DFT results

With DD-PBE0 on HSE06 geometries, we obtain for the (Li_Zn + Sn_Ga) complex in IGZO (InGaZnO4) (space group #10) (Ga and Zn ordered in rows, charge +1, spin 1/2, about C1 symmetry, nucleus: Zn with 4 O at 1.92 to 1.97 Å, 2.57 Å from the atom with the most spin) a quadrupole coupling eQVzz/h of ⁶⁷Zn of -8.22 MHz and a net spin on the atom (in its Voronoi cell) of 0.007 electrons.
Calculations on the (Cu_Zn + V_O) complex in B4 zinc oxide (charge 0, spin 1/2, about Cs symmetry, nucleus: Zn with 4 O at 1.96 to 2.00 Å, 3.22 Å from the atom with the most spin, mean of 2 alike) with HSE06 (remark: this charge is never the stable one) yield a quadrupole coupling eQVzz/h of ⁶⁷Zn of -4.49 MHz, a field-gradient asymmetry η of 0.46, a net spin on the atom (in its Voronoi cell) of 0.001 electrons and a net d spin on the atom (in its PAW sphere) of 0.001 electrons.